DFT results

formula & case & functional & remark & activation barrier (from the adsorbed state) [eV] & transition-state energy (relative to the separated reactants) [eV] & overall barrier (largest rise from any state to a later one, desorption included) [eV] \\
\hline
(101) surface of α-cristobalite SiO₂ with 4.9 Q³ silanols per nm² & reaction Zr-O-H* + InMe3 → Zr-O-InMe2* + CH4 (next cycle's ligand exchange; following O-H* + ZrCl4 → O-ZrCl3* + HCl and then O-ZrCl3* + H2O → O-ZrCl2(OH)* + HCl and then O-ZrCl2(OH)* + H2O → O-ZrCl(OH)2* + HCl and then O-ZrCl(OH)2* + H2O → O-Zr(OH)3* + HCl; the grafted Zr is bonded to one O and one OH of the surface), 1.63 nm² supercell & HSE06-D3(BJ)//r2SCAN+rVV10 & r2SCAN+rVV10 missed its lab check on barriers & 0.57 & -0.35 & 0.57 \\